r²SCAN molecular dynamics run on pristine Ge(100) in the p(2×2) buckled-dimer reconstruction after an uptake of 0.8 HCl nm⁻², recoil ejection of Cl from the surface, 4.011 eV primary knock-on atom Cl in the topmost position, 1 Cl–Ge bond to the slab, directed along the normal toward vacuum, 1.28 nm² cell, 0 K, one simulation finished: maximum force opposing ejection of the Cl atom = 2.10 eV/Å, displacement of Cl along the outward surface normal at the maximum restoring force = 0.58 Å, trajectory angle to the surface normal upon detachment of the chlorine = 16 degrees, lateral kinetic energy of the Cl atom as it clears the surface = 0.05 eV, kinetic energy E_k of the slab as the chlorine atom comes free of the surface = 0.12 eV, Δr_max of the slab atoms as the ejected Cl comes clear = 0.37 Å